Simulation summary

## NaLiIn2Te4 in I422
DFT-PBEsol results
remark: doubtful: the cell and its end members may not have kept one structure
E$_{mix}$ (ref. NaInTe$_2$ and LiInTe$_2$, both I4/mcm): 2.507 meV per atom

## monoclinic Cd$_4$S$_2$SeTe in Cm, monoclinic
DFT-PBEsol results
mean atomic volume: 28 Å³ per atom

## monoclinic Hf$_3$ZrN$_4$ in C2/m, monoclinic
MACE-MPA-0 (machine-learned potential) results
formation energy from the elements: -1.8 eV per atom

## TiWGe2Si2 in F222
DFT-PBEsol results
B$_0$: 169 GPa

## monoclinic CuAl$_2$ (001) surface in C2/m, monoclinic, 4.5 Å film
DFT-PBE results
density of states within about 0.2 eV of the Fermi energy: 0.441 states/eV per atom

## SnGePBr, free-standing 2D crystal
MACE-MPA-0 (machine-learned potential) results
remark: doubtful: it relaxed to a cell whose proportions differ from the given one's by over 8%
average in-plane Young's modulus of the sheet: 30.11 N/m

## tetragonal TiZrO$_4$ (001) surface in I4$_1$/a, tetragonal, 10.4 Å film
DFT-PBE results
conduction band minimum below the vacuum level: 4.3 eV

## 3R-MoSe$_2$, free-standing 2D crystal, 2 layers
DFT (LDA) results
remark: doubtful
E$_{vac}$ − E$_{VBM}$: 5.3 eV

## trigonal AlSc$_2$Y$_3$N$_6$ in P3m1, trigonal, Ti atom occupying a Sc lattice site (Ti$_\text{Sc}$) (site 2 of 2), 1 in 6
DFT-PBE results
a-axis lattice constant: 3.282 angstrom
length of lattice vector c: 16.00 angstrom
⟨d$_{NN}$⟩ (dopant site, 6-fold coordination): 2.206 angstrom
ΔV/V (per-atom volumes): -1.362 %

## zinc-blende InSb (110) surface in F-43m, cubic, 9.2 Å film
vdW-DF-C09 results
theoretical min. direct gap: 0.795 eV
measured: bulk InSb (zincblende, F-43m): band gap 0.18 eV (298 K)

## rhombohedral ZnSiCS in R3m, rhombohedral, free-standing 2D crystal, 3 layers
PBE+D3(BJ) results
remark: doubtful
WF: 3.8 eV

## tetragonal GeO$_2$, In atom occupying a Ge lattice site (In$_\text{Ge}$), 6.25% In
DFT-PBEsol results
a-axis lattice constant: 4.461 angstrom
length of lattice vector c: 2.912 angstrom
⟨d$_{NN}$⟩ (dopant site, 6-fold coordination): 2.076 angstrom
ΔV/V (per-atom volumes): 2.442 %

## Pt3Cd in Pm-3m
PET-OMat-S (machine-learned potential) results
formation energy from the elements: -0.2 eV per atom

## monoclinic Al$_2$Se$_3$ in Cc, monoclinic, Sb atom occupying a Se lattice site (Sb$_\text{Se}$) (site 1 of 3), 16.7% Sb
r2SCAN+rVV10 results
maximum atom-resolved spin moment: 0.320 μ_B

## tetragonal HfO$_2$ in P4$_2$/nmc, tetragonal, neutral Li in an interstitial position (Li$_\text{i}$), 24-atom cell
DFT-PBEsol results
remark: doubtful
total magnetization of the cell: 0.274 μ_B
maximum atom-resolved spin moment: 0.034 μ_B

## 2H-WTe$_2$ in P6$_3$/mmc, hexagonal, free-standing 2D crystal, 3 layers
PBE0@PBE results
theoretical min. direct gap: 2.217 eV

## tetragonal WNbC$_2$ in P4/mmm, tetragonal
DFT-PBEsol results
a-axis lattice constant: 3.109 angstrom
length of lattice vector c: 4.380 angstrom
crystal density: 11.80 g/cc
avg. NN distance r$_{NN}$: 2.190 angstrom
closest atom–atom distance: 2.190 angstrom

## WMoS2Te2 in P-6m2
DFT-HSE06 results
theoretical electronic gap between occupied and empty levels: 0.147 eV

## orthorhombic Bi$_2$Ca (001) surface in Cmcm, orthorhombic, 6.8 Å film
DFT-PBEsol results
WF: 3.9 eV

## MgSnN2 in R3m, (11-20) surface, 6.8 Å film
PBE+D3(BJ) results
remark: doubtful: it includes the strain energy of another functional's geometry
γ$_{surf}$: 1.6 J/m2

## diamond cubic Si (110) surface, 17.4 Å film, hydrogen-capped
DFT-HSE06 results
theoretical min. direct gap: 1.508 eV
measured: bulk Si (Fd-3m): smallest direct gap 3.48 eV

## trigonal Cd$_2$STe (11-20) surface in P3m1, trigonal, 4.3 Å film
DFT (LDA) results
E$_{vac}$ − E$_{VBM}$: 6.0 eV

## trigonal PbSnGe$_2$ (11-20) surface in P3m1, trigonal, 6.7 Å film
DFT-PBE results
theoretical E$_g$: 0.0 eV

## trigonal Ga$_5$InP$_2$As$_4$ in P3m1, trigonal, neutral Ga-site vacancy (V$_\text{Ga}$) (site 2 of 5), 36-atom cell
DFT-PBEsol results
remark: doubtful
total magnetization of the cell: 0.060 μ_B
maximum atom-resolved spin moment: 0.008 μ_B

## orthorhombic MnNb (010) surface in Cmmm, orthorhombic, 6.7 Å film
DFT-PBEsol results
magnetization M: 0.5 μB/atom

## Y$_2$C, slab cut parallel to the (11-20) plane, about 7 Å thick
DFT-PBEsol results
a-axis lattice constant: 6.166 angstrom
b-axis lattice constant: 6.421 angstrom
avg. NN distance r$_{NN}$: 2.279 angstrom
geometric thickness (center to center of the outermost atoms): 5.298 angstrom

## orthorhombic Ni$_3$Pt$_3$Fe$_2$ in Pmm2, orthorhombic, neutral antisite Pt on the Fe sublattice (Pt$_\text{Fe}$) (site 2 of 2), 32-atom cell, from the pure elements
DFT-PBEsol results
E$_{form}$: 0.5 eV

## rhombohedral GaInSe$_2$ in R3m, rhombohedral
PET-OMAD-S+D3(BJ) (machine-learned potential) results
B$_0$: 36 GPa

## tetragonal LaSi$_2$TaO$_8$ (100) surface in I-4m2, tetragonal, 10.3 Å film
SevenNet-0 (machine-learned potential) results
γ$_{surf}$: 0.4 J/m2

## orthorhombic MoTaSe$_4$ in Pmmn, orthorhombic
MACE-MPA-0 (machine-learned potential) results
remark: doubtful: it includes the strain energy of another functional's geometry
formation energy from the elements: -0.7 eV per atom

## rhombohedral Ga$_3$In$_2$As$_5$ (11-20) surface in R3m, rhombohedral, 8.3 Å film
DFT-PBEsol results
γ$_{surf}$: 0.6 J/m2

## tetragonal rutile VO$_2$
DFT-PBE results
density of states within about 0.2 eV of the Fermi energy: 0.482 states/eV per atom
spin polarisation in the vicinity of the Fermi level: 91.10 %
maximum atom-resolved spin moment: 1.029 μ_B